Formula & Space group & Case & Theory & Remark & Result \\
\hline
wurtzite AlN & P6₃mc & Mo_Al, charge 0, spin 1/2, about Cs symmetry, nucleus: N with 3 Al at 1.87 Å and 1 Mo at 2.22 Å, 2.22 Å from the atom with the most spin & hybrid DFT (HSE06) & the ground state is unsure & a_iso(¹⁴N) -2.40 MHz; dipolar hyperfine coupling T of ¹⁴N (A∥ = A_iso + 2T) 1.28 MHz; ¹⁴N nuclear quadrupole coupling constant 0.89 MHz; η 0.48; spin-up minus spin-down electron count in the atom's Voronoi cell 0.019 electrons; site-projected net spin of s character (PAW sphere) -0.001 electrons \\
wurtzite GaN & - & Pt_Ga, charge +2, spin 1/2, about Cs symmetry, nucleus: N with 4 Ga at 1.92 to 1.96 Å, 4.91 Å from the atom with the most spin, mean of 2 alike & DD-PBE0 on HSE06 geometries & - & a_iso(¹⁴N) 3.44 MHz; dipolar hyperfine coupling T of ¹⁴N (A∥ = A_iso + 2T) 1.37 MHz; ¹⁴N nuclear quadrupole coupling constant 0.18 MHz; spin-up minus spin-down electron count in the atom's Voronoi cell 0.025 electrons \\